Simulation summary

formula; space group; functional; polycrystalline shear wave velocity [km s⁻¹]; Debye characteristic temperature from elastic data [K]
AgCuMgCa3; I4/mmm; PET-OMat-S (machine-learned potential); 2.094; 233.4